DFT results

Task: estimate the r²SCAN+SOC result for a Mg atom occupying a Sc lattice site (MgSc) (site 2 of 2) in Sc₄ZrPd₅ (P4/mmm) (5% Mg substitution).
Answer: density of states within about 0.4 eV of the Fermi energy 0.734 states/eV per atom

Q: What does HSE12s give for WPt₂Ge₃ (Pmc2₁)?
A: The density of states within about 0.4 eV of the Fermi energy is 0.181 states/eV per atom.

Q: What does mBEEF give for a neutral H interstitial defect (Hᵢ) in Ca₂Ir₄ZnGa₃ (P4̄m2) (40-atom supercell)?
A: The density of states within about 0.4 eV of the Fermi energy is 0.371 states/eV per atom.

Task: estimate the r²SCAN result for Ag substituting for Ge in Heusler FeCo2Ge (Fm-3m) (1 in 8).
Answer: density of states within about 0.4 eV of the Fermi energy 0.280 states/eV per atom, spin polarization around the Fermi energy 23.64 %, total magnetization of the cell 45.03 Bohr magnetons and max. atomic spin moment ms 3.090 Bohr magnetons